First-principles data

a-Al$_2$O$_3$ (7.2 OH/nm²), reaction C4H7O2* + H* → C3H8 + CO2* at a full inhibitor layer of butanoic acid (bound by nPrCOOH + OH* → C4H7O2* + H2O; 4.5 per nm²), 1.11 nm² cell / r²SCAN+rVV10 (remark: one patch of a glass that a learned potential made; the slab has a lower form) / H-C distance at the transition state (a bond that the reaction forms): 1.32 Å / C-C distance at the transition state (a bond that the reaction breaks): 1.97 Å / O-H distance at the transition state (a bond that the reaction breaks): 1.40 Å / lower bound on the transition state's imaginary frequency: 1134 cm-1
α-cristobalite SiO$_2$(101) with 4.9 Q3 silanols (single Si-OH) per nm², reaction O-SiMe2(NMe2)* + H → O-SiMe(NMe2)* + CH4 (ligand's removal by a hydrogen atom; following O-H* + SiMe2(NMe2)2 → O-SiMe2(NMe2)* + HNMe2; the grafted Si is bonded to one O of the surface), 1.63 nm² cell / r²SCAN+rVV10 / H-C distance at the transition state (a bond that the reaction forms): 1.45 Å / Si-C distance at the transition state (a bond that the reaction breaks): 2.18 Å / lower bound on the transition state's imaginary frequency: 1211 cm-1
β-Si$_3$N$_4$(0001), surface coverage 6.0 NH$_2$ nm⁻² and 6.0 NH nm⁻², reaction N-H* + GaEt3 → N-GaEt2* + C2H6 (first ligand exchange), 1.50 nm² cell / r²SCAN+rVV10 / H-C distance at the transition state (a bond that the reaction forms): 1.43 Å / Ga-N distance at the transition state (a bond that the reaction forms): 2.01 Å / N-H distance at the transition state (a bond that the reaction breaks): 1.34 Å / Ga-C distance at the transition state (a bond that the reaction breaks): 2.26 Å / lower bound on the transition state's imaginary frequency: 1458 cm-1
model native oxide of Cu: Cu$_2$O(100), bridging OH coverage 5.6 per nm², reaction O-H* + Ru(PhEt)(Et-chd) → O-Ru(PhEt)(Et-chd·H)* (Ru(PhEt)(Et-chd) = (1-ethyl-1,4-cyclohexadiene)(ethylbenzene)ruthenium), 1.43 nm² cell / r²SCAN+rVV10 / H-C distance at the transition state (a bond that the reaction forms): 1.15 Å / Ru-O distance at the transition state (a bond that the reaction forms): 2.99 Å / O-H distance at the transition state (a bond that the reaction breaks): 1.79 Å / lower bound on the transition state's imaginary frequency: 248 cm-1 / zero-point correction to the transition-state energy (relative to the separated reactants): -0.01 eV
hydroxylated monoclinic HfO2(-111), with 2.3 terminal OH and 2.3 bridging OH per nm², reaction O-H* + AlMe2(OiPr) → O-AlMe(OiPr)* + CH4 (first ligand exchange), 1.31 nm² cell / r²SCAN+rVV10 / H-C distance at the transition state (a bond that the reaction forms): 1.51 Å / Al-O distance at the transition state (a bond that the reaction forms): 1.91 Å / O-H distance at the transition state (a bond that the reaction breaks): 1.13 Å / Al-C distance at the transition state (a bond that the reaction breaks): 2.21 Å / lower bound on the transition state's imaginary frequency: 969 cm-1